Cu1 Ti1 Zr1, film, in (110) orientation,, thickness ≈ 9 Å | r2SCAN | mean density of states in a window of roughly ±0.2 eV centred on E<sub>F</sub> 1.276 states/eV per atom
Ag1 Ga1 V1 (space group #129), Ti incorporated on the vanadium sublattice, 1 out of 8 | LDA | mean density of states in a window of roughly ±0.4 eV centred on E<sub>F</sub> 0.541 states/eV per atom
Cr1 P2 Ru1 (space group #26) | vdW-DF3-opt1 | theoretical energy gap 0.00 eV
Fe13 Ga9 (space group #12), neutral H interstitial, supercell size: 44 atoms | BEEF-vdW | mean density of states in a window of roughly ±0.4 eV centred on E<sub>F</sub> 0.721 states/eV per atom | degree of spin polarisation around E<sub>F</sub> -45.51 % | total magnetic moment per cell 55.87 μ_B | largest single-site spin moment (m<sub>max</sub>) 2.401 μ_B